w-BN [P6₃mc], shear strain of +2.25% between the [11-20] and [1-100] directions by optB88-vdW -> lowest ω_opt(Γ) (< 0 if imaginary) 469.5 1/cm
PdAuAgIn [I-4m2], -3.6% biaxial strain in the (100) plane, other dimensions held by r2SCAN -> lowest ω_opt(Γ) (< 0 if imaginary) 111.0 1/cm
Be3ZnSeTe3 [Pm], +1% biaxial strain in the (100) plane by PET-OMAD-S (machine-learned potential) -> lowest ω_opt(Γ) (< 0 if imaginary) 52.94 1/cm
FeCuAl [P4/nmm] by HSE06 -> lowest ω_opt(Γ) (< 0 if imaginary) 125.2 1/cm
BaSr₂Y [P4/mmm] by MACE-MPA-0 (machine-learned potential) -> lowest ω_opt(Γ) (< 0 if imaginary) 47.87 1/cm
Pt₃Rh [Pm-3m], same cell size and shape as Mn₃Rh by HSE12 -> lowest ω_opt(Γ) (< 0 if imaginary) 228.8 1/cm
Sr₄Cd [Pm-3m] by r2SCAN -> lowest ω_opt(Γ) (< 0 if imaginary) 26.40 1/cm, electron-phonon coupling constant λ 0.418, electron mean free path at 300 K 4.598 nm
MgZrAuZn [F-43m], on the lattice of MgZrAuAg by HSE06 -> lowest ω_opt(Γ) (< 0 if imaginary) 92.50 1/cm